First-principles data

Q: What does PBEsol give for W_Sn in dicalcium stannate (Pbam, #55) (1 in 4)?
A: The calculated widest gap near the Fermi level is 2.445 eV and the calculated gap between filled and empty levels is 0.000 eV.
Experiment gives undoped Ca2SnO4 (Pbam) a band gap of 5.05 eV.

Task: estimate the r²SCAN result for Pd_Ta in TaLaBa2O6 (R-3, #148) (1 in 4).
Answer: calculated widest gap near the Fermi level 2.373 eV and calculated gap between filled and empty levels 0.000 eV

Task: estimate the PBEsol result for Ca substituting for Sr (4-fold site) in SrHfO3 (Cmcm) (1 in 8).
Answer: calculated widest gap near the Fermi level 4.000 eV and calculated gap between filled and empty levels 4.000 eV
In the lab, undoped SrHfO3 (cubic perovskite, Pm-3m) shows a band gap of 6.1 eV.

Task: estimate the HSE06 result for HfTiSi2O8 (Cm).
Answer: calculated widest gap near the Fermi level 4.310 eV and calculated gap between filled and empty levels 4.310 eV